First-principles data

| Formula | Space group | System | Theory | Remark | Result |
|---|---|---|---|---|---|
| wurtzite GaN | P63mc | Si on Ga's site next to a vacancy of Ga, in its lowest form at each charge | DD-r²SCAN | not checked against measurements | trace of the relaxation volume tensor for q = -1, E_F at the VBM -2.7 Å³; Ω_rel for q = -1 with E_F at the conduction-band minimum -8.7 Å³; formation energy shift per percent of tensile biaxial (001) strain, q = -1, at E_F = E_V 65 meV/%; dE_f/dε for uniaxial stress ∥ [100] (ε > 0 in tension, q = -1, E_F = E_VBM, min. over orientations) -3 meV/%; maximum strain derivative of the defect formation energy over orientations, uniaxial tension along [100], charge state -1, Fermi level at the VBM 50 meV/% |
| amorphous In-Ga-Zn oxide (In:Ga:Zn = 4:1:1) | - | In atom (bonded to 6 O; 3.10 Å from the defect) at an O vacancy holding two H (charge +2; as one H on metal and a hydroxyl; the missing O was bonded to 3 In; nearest metals In at 2.1 Å, In at 2.1 Å, In at 2.2 Å, In at 3.0 Å and In at 3.5 Å) | DFT (r2SCAN) | not checked against measurements; a learned potential made the glass; the structure isn't a minimum in HSE06; without the cell's charged background, about 0.2 eV higher per unit of positive charge; with the core hole its sign may differ | initial-state contribution to the In 1s binding energy shift from the average over In atoms in the defect-free film -0.35 eV; initial-state In 1s core-level binding energy shift relative to the same atom in the defect-free structure 0.06 eV |
| diffusion of subsurface O toward the Ti(0001) surface | - | O areal density 1.9 nm⁻², from the energetically preferred site 2.15–4.3 Å below the surface to that in the top 2.15 Å | rev-vdW-DF2 + harmonic transition-state theory | this method missed its lab check; magnetic, but relaxed without spin; a lower route may have been missed | log10 of the rate coefficient in 1/s at 200 °C -9.6; log10 of the rate coefficient in 1/s at 300 °C -5.7; log10 of the rate coefficient in 1/s at 400 °C -2.9 |
| I-substituted ZnO (P63mc, O-site dopant fraction 1.39%, dopant density 5.9×10²⁰ cm⁻³) | - | neutral dopants arranged periodically, fixed undoped r2SCAN cell, without spin-orbit interaction | TASK on r²SCAN geometries | the same calculation in HSE06 missed its lab check | Fermi energy E_F above the valence-band maximum (VBM) 2.836 eV; absorption-edge blueshift 0.863 eV; optical (conductivity) effective mass of electrons 0.396 m0; ω_p (unscreened) 1.43 eV |
| initially bare α-quartz SiO2(0001), closed by siloxane bridges, after replacing 0.7 O per nm² by S | - | reaction O(surface) + 1/2 S2(g) → S(surface) + 1/2 O2(g), 1.44 nm² cell | RPBE//r²SCAN+rVV10 | not checked against measurements | ΔE_r averaged over coverage from 0 to this value 3.24 eV |
| S adsorbed on clean Ir(100), coverage 3.4 nm⁻² | - | reaction H2S(g) → S(surface) + H2(g), periodic surface cell, 1.18 nm² in area | r²SCAN+rVV10 | this method missed its lab check | ΔE_r averaged over coverage from 0 to this value -3.04 eV |
| (111) surface of CdF2 | - | reaction Cd(NMe2)2* → Cd vacancy + Cd(NMe2)2(g) at a top Cd atom (originally bonded to 7 F), periodic surface cell, 1.50 nm² in area | rev-vdW-DF2//r²SCAN+rVV10 | not checked against measurements; a state may be metastable | E_des of the etch product 3.10 eV |
| O interstitial near where Al2SiO5 meets the (0001) face of GaN | - | 0.0 Å into the amorphous Al2SiO5 from interface 2, the N face, (000-1), of GaN against Al2SiO5, bonded to 1 Al + 3 Ga at charge +2, bonded to 1 Ga + 2 Si at charge -2 | DFT (r2SCAN) | one site in one model; includes a wider rearrangement of the stack; the defect moves or rebonds away from this site; its depth differs with its charge; the same calculation in HSE06 missed its lab check | ε(+2/0) − E_VBM, GaN 0.93 eV |
| magnesium monoxide | - | Ti-H pair (Ti_Mg–H_i), ground-state configuration in each charge state | hybrid DFT (HSE06) | the supercell may bias an open shell's anisotropy; not checked against measurements | lowest principal elastic dipole moment at charge 0 (positive sign: defect expands the lattice) 6.7 eV; intermediate eigenvalue of the elastic dipole tensor in charge state 0 (positive for lattice expansion) 8.1 eV; highest principal component of the elastic dipole tensor, P_max (charge state 0, positive for expansion of the host) 10.1 eV |
| amorphous mixed oxide of indium, gallium and zinc in the atomic proportions 3:1:1 | - | H atom (of a hydroxyl; nearest O at 0.986 and 1.82 Å; its O has In at 2.17 Å (which has 6 O), In at 2.23 Å (5 O)) at interstitial H (charge -1; as a hydroxyl; nearest metals In at 2.7 Å, In at 2.7 Å, In at 2.7 Å, In at 2.8 Å and Ga at 3.1 Å) | HSE06 on r²SCAN geometries | such values missed their lab check, which had only other elements; a learned potential made the glass; metals trap two of the electrons, and in HSE06 such forms are almost never as stable as charge +1; includes a lasting rearrangement of the glass | C_Q (e²qQ/h) of ²H 0.230 MHz; η (EFG) 0.09 |
| amorphous mixed oxide of indium, gallium and zinc in the atomic proportions 1:4:1 | - | Zn atom (bonded to 4 O; to 5 O without the defect; 2.50 Å from the defect) at an O vacancy (charge 0; the missing O was bonded to 1 In, 1 Ga and 1 Zn; nearest metals Ga at 1.5 Å, In at 1.8 Å, Zn at 2.5 Å, Ga at 3.3 Å and Ga at 3.5 Å) | LAK on r²SCAN geometries | such values missed their lab check; a learned potential made the glass; the sign means little, as η is near 1 | electric quadrupole interaction constant C_Q(⁶⁷Zn) 28.1 MHz |
| shorted MFM stack of RuAl(110)/o-Hf0.5Zr0.5O2(001) (Pca21)/RuAl(110) | - | 8 cation planes thick, ordered alloy, CsCl-type RuAl strained to fit the film, abrupt single-domain model, polarization counted from cubic fluorite, with 1/2 N added for each outermost cation at its top interface, at the bottom electrode | LDA on r²SCAN+rVV10 geometries | the same calculation in r2SCAN+rVV10 missed its lab check; includes any change in the interface's bonding | ferroelectric modulation of the electron barrier height (polarisation away from minus towards the electrode) -0.07 eV |
| reaction [Mn(C2H7NO)(H2O)4]²⁺ ⇌ [Mn(C2H7NO)(OH)(H2O)3]⁺ + H⁺ in aqueous solution | - | ligand, in any protonation state: ethanolamine | PBE0-D3(BJ)/SMD//B3LYP-D4 with no outer waters and a literature proton hydration energy | the same calculation in ωB97M-V/SMD missed its lab check; the method's mean absolute error on like measurements is 4.1 log units | acid dissociation exponent at 25 °C 12.1 |
| Aurivillius-phase strontium bismuth tantalum oxide | Cmc21 | Li dopant on a Sr site (Li_Sr) | DD-RSH-CAM | this method missed its lab check | lowest stable net charge -1 e |
| P-doped Σ7 (321)[-111] symmetric tilt grain boundary of fcc Cu | - | replacing Cu, 4.18 solute atoms per nm² | DFT (r2SCAN) | - | closest P-Cu approach 2.27 Å; Bader charge of the P solute -0.59 e; normal expansion relative to the clean grain boundary -0.04 Å |
| ZnO:La with compensating cation vacancies, layered hexagonal with the layers fixed flat, cation-site fractions 12.5% La and 6.25% vacant | - | fully relaxed, single Zn39La6O48 SQS | r²SCAN+rVV10 | - | volume per cation 23.89 Å³; lattice parameter ratio c/a 1.342 |